{"compound": "threefold-coordinated F in 3 nm HfO2 on 1.45 nm SiO2 with a −0.2 V dipole", "method": "PBEsol", "EOT [nm]": 2.13}